Calculated properties

alpha-quartz SiO2, As(Si)-Ga(Si) associate, charge +1, spin 1/2, about C1 symmetry, nucleus: O with 2 Si at 1.59 to 1.63 Å, 2.55 Å from the atom with the most spin
functional: PBEsol on HSE06 geometries
remark: HSE06, which gave the structure, may spread the hole too far
isotropic part of the ¹⁷O hyperfine tensor: -5.38 MHz
anisotropic ¹⁷O hyperfine coupling constant b (A∥ = a + 2b): -13.1 MHz
e²qQ/h for ¹⁷O: -4.40 MHz
N↑ − N↓ in the atom's Voronoi cell: 0.079 electrons

HCl-adsorbed a-HfO2 (7.5 HCl/nm², initially bare surface), in-plane supercell area: 1.20 nm2
functional: r2SCAN+rVV10
remark: a rebuilt layer, which a real surface needn't reach; one patch of a glass that a learned potential made
valence band maximum of the slab's upper half relative to vacuum: -8.20 eV
vacuum-referenced CBM projected on the upper half of the slab: -3.83 eV